First-principles data

Q: What does DFT-PBE give for MgZn4CdO6 in P3m1?
A: The electron effective mass is 0.15 m_e.

Task: estimate the PBE+D3(BJ) result for Ga6AsP4N in P1 (remark: doubtful: it includes the strain energy of another functional's geometry).
Answer: formation energy -0.3 eV/atom